First-principles data

1. rutile stannic oxide, vanadium atom occupying a Sn lattice site, charge 0, spin 1/2, about D2h symmetry, nucleus: Sn with 6 O at 2.05 to 2.08 Å, 3.17 Å from the atom with the most spin, mean of 2 alike: HSE06 ∫(ρ↑ − ρ↓) dV over the atom's Voronoi cell 0.008 electrons, s contribution to the site's PAW-sphere spin magnetisation 0.009 electrons, p-projected spin magnetization within the atom's PAW sphere 0.004 electrons, d contribution to the site's PAW-sphere spin magnetisation 0.001 electrons
2. cubic yttria, Ca–Zr defect pair (Ca$_{Y}$–Zr$_{Y}$), charge +1, spin 1/2, on the Y site with 6 O at a mean 2.28 Å and the Y site with 6 O at a mean 2.28 Å, about C1 symmetry, nucleus: Y with 6 O at 2.17 to 2.54 Å, 2.54 Å from the atom with the most spin: DD-PBE0 on HSE06 geometries ∫(ρ↑ − ρ↓) dV over the atom's Voronoi cell -0.001 electrons
3. GaN (gallium(III) nitride), Mg–Zn defect pair (Mg$_{Ga}$–Zn$_{Ga}$), charge 0, spin 1, about Cs symmetry, nucleus: Ga with 4 N at 1.94 to 1.95 Å, 4.91 Å from the atom with the most spin, mean of 2 alike: DD-PBE0 on HSE06 geometries (remark: probably depends on the cell's size) ∫(ρ↑ − ρ↓) dV over the atom's Voronoi cell 0.001 electrons
4. HfO$_2$ (hafnia) (Pca2$_1$), Sr–Ta defect pair (Sr$_{Hf}$–Ta$_{Hf}$), charge -2, spin 1/2, about C1 symmetry, nucleus: Sr with 8 O at 2.27 to 3.05 Å, part of the defect, 3.7 Å from the atom with the most spin: HSE06 (remark: the electron may be partly the host's own) ∫(ρ↑ − ρ↓) dV over the atom's Voronoi cell 0.000 electrons
5. Ge (germanium), Sb–vacancy pair (E center) (Sb$_{Ge}$–V$_{Ge}$), at the measured lattice, charge -1, spin 1, about C3v symmetry, nucleus: Ge with 4 Ge at 2.45 to 2.48 Å, 4.26 Å from the atom with the most spin, mean of 6 alike: r²SCAN on HSE06 geometries (remark: the ground state is unsure; probably depends on the cell's size) ∫(ρ↑ − ρ↓) dV over the atom's Voronoi cell 0.035 electrons
6. zinc-blende GaP (F-43m), Zr on Ga's site, charge -1, spin 1, about Td symmetry, nucleus: P with 3 Ga at 2.33 to 2.34 Å and 1 Zr at 2.51 Å, 2.51 Å from the atom with the most spin, mean of 4 alike: HSE06 ∫(ρ↑ − ρ↓) dV over the atom's Voronoi cell 0.065 electrons, s contribution to the site's PAW-sphere spin magnetisation -0.005 electrons, p-projected spin magnetization within the atom's PAW sphere -0.022 electrons, d contribution to the site's PAW-sphere spin magnetisation 0.018 electrons
7. ZnO (zinc(II) oxide), Mo atom occupying a Zn lattice site (Mo$_{Zn}$), charge +3, spin 1/2, about Cs symmetry, nucleus: O with 3 Zn at 1.95 to 1.98 Å and 1 Mo at 2.16 Å, 2.16 Å from the atom with the most spin: r²SCAN on HSE06 geometries ∫(ρ↑ − ρ↓) dV over the atom's Voronoi cell 0.018 electrons
8. zircon-type hafnium orthosilicate, Co atom occupying a Hf lattice site (Co$_{Hf}$), charge -2, spin 3/2, about Cs symmetry, nucleus: O with 1 Si at 1.61 Å, 1 Hf at 2.16 Å and 1 Co at 2.19 Å, 2.19 Å from the atom with the most spin: r²SCAN on HSE06 geometries ∫(ρ↑ − ρ↓) dV over the atom's Voronoi cell 0.024 electrons
9. 4H-silicon carbide, Ag atom occupying a Si lattice site (Ag$_{Si}$), 4H polytype, charge -1, spin 1, on the hexagonal site of Si, about C3v symmetry, nucleus: Ag with 4 C at 2.13 to 2.15 Å, part of the defect, 2.14 Å from the atom with the most spin: DD-PBE0 on HSE06 geometries ∫(ρ↑ − ρ↓) dV over the atom's Voronoi cell 0.349 electrons
10. InP (indium(III) phosphide), N–O defect pair (N$_{P}$–O$_{P}$), charge 0, spin 1/2, about Cs symmetry, nucleus: In with 1 N at 2.25 Å and 2 P at 2.63 Å, with the most spin: PBEsol on HSE06 geometries ∫(ρ↑ − ρ↓) dV over the atom's Voronoi cell 0.252 electrons
11. Si (silicon), In–Ni defect pair (In$_{Si}$–Ni$_{i}$), charge 0, spin 1/2, about Cs symmetry, nucleus: In with 4 Si at 2.48 to 2.68 Å and 1 Ni at 2.53 Å, part of the defect, 2.53 Å from the atom with the most spin: r²SCAN on HSE06 geometries ∫(ρ↑ − ρ↓) dV over the atom's Voronoi cell 0.099 electrons
12. alpha-quartz SiO2 (P3221), B on Si's site next to Zr on Si's site, charge 0, spin 1/2, about C1 symmetry, nucleus: Si with 4 O at 1.61 to 1.63 Å, 3.9 Å from the atom with the most spin: r²SCAN on HSE06 geometries ∫(ρ↑ − ρ↓) dV over the atom's Voronoi cell -0.001 electrons
13. AlN (aluminum nitride), Ti–Zr defect pair (Ti$_{Al}$–Zr$_{Al}$), charge -1, spin 1/2, about Cs symmetry, nucleus: Ti with 4 N at 2.01 to 2.09 Å, part of the defect, 2.66 Å from the atom with the most spin: PBEsol on HSE06 geometries (remark: the ground state is unsure) ∫(ρ↑ − ρ↓) dV over the atom's Voronoi cell 0.275 electrons
14. HfZrO$_4$ (HZO) (Pc), La–vacancy defect pair (La$_{Hf}$–V$_{O}$), polar orthorhombic phase, Hf and Zr in alternate (001) planes, charge -2, spin 1/2, on the O site with 2 Hf and 1 Zr at a mean 2.11 Å, about C1 symmetry, nucleus: Zr with 6 O at 2.05 to 2.38 Å, 5.06 Å from the atom with the most spin: HSE06 ∫(ρ↑ − ρ↓) dV over the atom's Voronoi cell 0.002 electrons, s contribution to the site's PAW-sphere spin magnetisation -0.003 electrons
15. sapphire (aluminum oxide), Ca–vacancy defect pair (Ca$_{Al}$–V$_{Al}$), charge -3, spin 1/2, about C1 symmetry, nucleus: Al with 6 O at 1.82 to 1.97 Å, 3.86 Å from the atom with the most spin: DD-PBE0 on HSE06 geometries ∫(ρ↑ − ρ↓) dV over the atom's Voronoi cell 0.011 electrons
16. monoclinic ZrO2 (P21/c), F on O's site next to Mg on Zr's site, charge 0, spin 1/2, on the O site with 3 Zr at a mean 2.09 Å, about C1 symmetry, nucleus: F with 1 Mg at 2.06 Å and 2 Zr at 2.16 to 2.26 Å, part of the defect, 2.74 Å from the atom with the most spin: HSE06 (remark: this charge is never the stable one) ∫(ρ↑ − ρ↓) dV over the atom's Voronoi cell 0.002 electrons, p-projected spin magnetization within the atom's PAW sphere 0.002 electrons
17. MgO (magnesia), N–Na defect pair (N$_{O}$–Na$_{Mg}$), charge +1, spin 1/2, about Cs symmetry, nucleus: O with 6 Mg at 2.09 to 2.15 Å, 2.71 Å from the atom with the most spin, mean of 2 alike: r²SCAN on HSE06 geometries (remark: this charge is never the stable one) ∫(ρ↑ − ρ↓) dV over the atom's Voronoi cell 0.029 electrons
18. zinc-blende GaAs (F-43m), O on As's site next to Te on As's site, charge +1, spin 1/2, about C1 symmetry, nucleus: Ga with 3 As at 2.46 Å, with the most spin: DD-PBE0 on HSE06 geometries (remark: this charge is never the stable one) ∫(ρ↑ − ρ↓) dV over the atom's Voronoi cell 0.328 electrons
19. beta-silicon nitride, B–Ti defect pair (B$_{Si}$–Ti$_{Si}$), charge 0, spin 1/2, about Cs symmetry, nucleus: Si with 4 N at 1.73 to 1.74 Å, 3.36 Å from the atom with the most spin, mean of 2 alike: PBEsol on HSE06 geometries ∫(ρ↑ − ρ↓) dV over the atom's Voronoi cell 0.001 electrons
20. diamond (carbon), Be–Be defect pair (Be$_{C}$–Be$_{C}$), charge +1, spin 1/2, about Cs symmetry, nucleus: C with 4 C at 1.54 Å, 2.45 Å from the atom with the most spin, mean of 2 alike: r²SCAN on HSE06 geometries ∫(ρ↑ − ρ↓) dV over the atom's Voronoi cell 0.029 electrons
21. tetragonal STO (I4/mcm), Mn atom occupying a Ti lattice site (Mn$_{Ti}$), charge 0, spin 3/2, about C1 symmetry, nucleus: Mn with 6 O at 1.86 to 1.96 Å, part of the defect and with the most spin: r²SCAN on HSE06 geometries (remark: some of the distortion may be the host's own; its structure isn't quite that of the measured centre) ∫(ρ↑ − ρ↓) dV over the atom's Voronoi cell 2.742 electrons
22. rutile (titania), Pt atom occupying a Ti lattice site (Pt$_{Ti}$), charge -1, spin 1/2, about D2h symmetry, nucleus: Ti with 6 O at 1.91 to 2.01 Å, 2.95 Å from the atom with the most spin, mean of 2 alike: PBEsol on HSE06 geometries ∫(ρ↑ − ρ↓) dV over the atom's Voronoi cell 0.028 electrons
23. hexagonal lanthana (P$\bar{3}$m1), Si atom occupying a La lattice site (Si$_{La}$), charge 0, spin 1/2, about Cs symmetry, nucleus: Si with 4 O at 1.65 to 1.68 Å, part of the defect, 3.95 Å from the atom with the most spin: HSE06 (remark: this charge is never the stable one; probably depends on the cell's size) ∫(ρ↑ − ρ↓) dV over the atom's Voronoi cell 0.004 electrons, s contribution to the site's PAW-sphere spin magnetisation 0.002 electrons, p-projected spin magnetization within the atom's PAW sphere 0.001 electrons, d contribution to the site's PAW-sphere spin magnetisation 0.001 electrons
24. sinoite (disilicon dinitride oxide), Al–B defect pair (Al$_{Si}$–B$_{Si}$), charge 0, spin 1, about C1 symmetry, nucleus: Si with 1 O at 1.62 Å and 3 N at 1.66 to 1.82 Å, 3.23 Å from the atom with the most spin: DD-PBE0 on HSE06 geometries ∫(ρ↑ − ρ↓) dV over the atom's Voronoi cell -0.007 electrons